Pb3CdSSe3 in Imm2, sheet, 2 layers
functional: rVV10
hole mass (harmonic mean over directions): 0.210 m_e

orthorhombic HgZn<sub>4</sub>STe<sub>4</sub> in Imm2, No. 44
functional: r2SCAN
hole mass (harmonic mean over directions): 0.209 m_e

tetragonal Zn<sub>4</sub>Se<sub>2</sub>STe in I-42m, No. 121
functional: PBEsol+D3(BJ)+U
hole mass (harmonic mean over directions): 0.323 m_e

rhombohedral Cs<sub>3</sub>RbSc<sub>4</sub>S<sub>8</sub> in R3m, No. 160
functional: SG4
remark: doubtful
hole mass (harmonic mean over directions): 0.555 m_e

monoclinic Ca<sub>2</sub>Nb<sub>2</sub>O<sub>7</sub> in C2/m, No. 12
functional: PBEsol
remark: doubtful
hole mass (harmonic mean over directions): 1.782 m_e

Ga3Al2P4Sb in Cm
functional: PBEsol
remark: doubtful
hole mass (harmonic mean over directions): 0.281 m_e

monoclinic Na<sub>4</sub>NiPtSe<sub>4</sub> in Cm, No. 8
functional: LDA
remark: doubtful: the gap is so narrow that the bands may be inverted
hole mass (harmonic mean over directions): 1.806 m_e

monoclinic BaCaAl<sub>4</sub>O<sub>8</sub> in Pm, No. 6
functional: mBJ
hole mass (harmonic mean over directions): 2.781 m_e
median energy of the optical transitions: 13.68 eV

tetragonal YBiO<sub>2</sub>I<sub>2</sub> in P4mm, No. 99
functional: r2SCAN+D3(BJ)
hole mass (harmonic mean over directions): 0.648 m_e

tetragonal CsSrBi in P4/nmm, No. 129
functional: LDA
remark: doubtful
hole mass (harmonic mean over directions): 0.961 m_e

monoclinic ScSbSe<sub>2</sub>Te in Cm, No. 8, nanosheet, 2 layers
functional: r2SCAN+rVV10
remark: doubtful: the gap is so narrow that the bands may be inverted
hole mass (harmonic mean over directions): 0.684 m_e

rhombohedral NaSrPb<sub>3</sub>B<sub>3</sub>N<sub>6</sub> in R-3m, No. 166
functional: r2SCAN
hole mass (harmonic mean over directions): 0.442 m_e
shear modulus (Hill average): 40.55 GPa
Young's modulus (Hill average): 104.3 GPa
Poisson's ratio (Hill average): 0.286
longitudinal speed of sound in a polycrystal: 4.562 km/s
transverse speed of sound in a polycrystal: 2.495 km/s

monoclinic Zn<sub>2</sub>HgBiI<sub>3</sub> in Pm, No. 6
functional: r2SCAN
hole mass (harmonic mean over directions): 0.165 m_e

BaSrPbF6 in Imm2
functional: PBEsol
hole mass (harmonic mean over directions): 2.998 m_e
shear modulus (Hill average): 26.61 GPa
Young's modulus (Hill average): 70.78 GPa
highest zone-centre vibration of the computed cell: 316.3 cm⁻¹
energy of mixing from Ba2PbF6 and Sr2PbF6 in the Immm structure: 5.875 meV/atom
Poisson's ratio (Hill average): 0.330

trigonal PdTl<sub>2</sub>F<sub>6</sub> in P-3m1, No. 164
functional: PBEsol
hole mass (harmonic mean over directions): 1.624 m_e
shear modulus (Hill average): 9.08 GPa
Young's modulus (Hill average): 24.60 GPa
elastic constant C11: 50.78 GPa
elastic constant C12: 26.97 GPa

monoclinic W<sub>2</sub>Mo<sub>3</sub>Se<sub>10</sub> in Cm, No. 8, nanosheet, 2 layers
functional: rVV10
hole mass (harmonic mean over directions): 1.252 m_e

rhombohedral CdI<sub>2</sub> in R-3m, No. 166, nanosheet, 4 layers
functional: r2SCAN+D3(BJ)-ATM
hole mass (harmonic mean over directions): 1.469 m_e

monoclinic SrPb<sub>2</sub>C<sub>3</sub>O<sub>9</sub> in C2, No. 5
functional: mBJ
hole mass (harmonic mean over directions): 2.857 m_e

triclinic MgCdZn<sub>4</sub>S<sub>2</sub>Se<sub>4</sub> in P1, No. 1
functional: r2SCAN
hole mass (harmonic mean over directions): 0.382 m_e
shear modulus (Hill average): 25.56 GPa
Young's modulus (Hill average): 67.58 GPa
energy of mixing from MgZn2SSe2 and CdZn2SSe2 in the Cm structure: 0.228 meV/atom
Poisson's ratio (Hill average): 0.322
longitudinal speed of sound in a polycrystal: 4.566 km/s

orthorhombic CdNb<sub>2</sub>O<sub>6</sub> in Amm2, No. 38
functional: SCAN
remark: doubtful
hole mass (harmonic mean over directions): 2.633 m_e

triclinic HgPF<sub>6</sub>Br in P1, No. 1, nanosheet, 1 layer
functional: r2SCAN+D3(BJ)
remark: doubtful
hole mass (harmonic mean over directions): 0.937 m_e

CsRbNb2N4 in F-43m
functional: HSEsol
remark: doubtful
hole mass (harmonic mean over directions): 0.474 m_e

monoclinic SnGeSe<sub>2</sub> in P2<sub>1</sub>/c, No. 14, nanosheet, 2 layers
functional: r2SCAN+rVV10
hole mass (harmonic mean over directions): 0.269 m_e

triclinic Cd<sub>8</sub>O<sub>2</sub>Se<sub>5</sub>S in P1, No. 1
functional: PBEsol
remark: doubtful: the gap is so narrow that the bands may be inverted
hole mass (harmonic mean over directions): 0.111 m_e